Calculated properties

Ti2Ru5SiB2 (P4/mbm); r2SCAN; imaginary part of the dielectric constant due to interband transitions at 0.5 eV 46; imaginary part of the dielectric constant due to interband transitions at 0.75 eV 22; imaginary part of the dielectric constant due to interband transitions at 1 eV 17; imaginary part of the dielectric constant due to interband transitions at 1.25 eV 13; imaginary part of the dielectric constant due to interband transitions at 1.5 eV 18; imaginary part of the dielectric constant due to interband transitions at 2 eV 28
Mg2Zn (Pnma); r2SCAN; imaginary part of the dielectric constant due to interband transitions at 0.5 eV 121; imaginary part of the dielectric constant due to interband transitions at 0.75 eV 87; imaginary part of the dielectric constant due to interband transitions at 1 eV 66; imaginary part of the dielectric constant due to interband transitions at 1.25 eV 54; imaginary part of the dielectric constant due to interband transitions at 1.5 eV 38; imaginary part of the dielectric constant due to interband transitions at 2 eV 19
Zr5In2Ge2 (Cmce); r2SCAN; imaginary part of the dielectric constant due to interband transitions at 3 eV 15; imaginary part of the dielectric constant due to interband transitions at 5 eV 9.7
La2W2N5 (P4/mmm); r2SCAN; imaginary part of the dielectric constant due to interband transitions at 3 eV 7.0; imaginary part of the dielectric constant due to interband transitions at 5 eV 7.7